Calculated properties

Y on C's site in C (Fd-3m) (charge +1, no free-carrier scattering, 1e20 defects/cm³) was studied in r2SCAN + T-matrix and Boltzmann transport (remark: this method missed its lab check on dopants that give free carriers; rough, as its electronic state depends on the k-points; rough, as a distortion around the defect is nearly unstable; its structure depends on the supercell's size), where its lattice thermal conductivity κL at 200 K equals 447 W m⁻¹ K⁻¹, its lattice thermal conductivity κL at 400 K equals 370 W m⁻¹ K⁻¹ and its lattice thermal conductivity κL at 600 K equals 340 W m⁻¹ K⁻¹.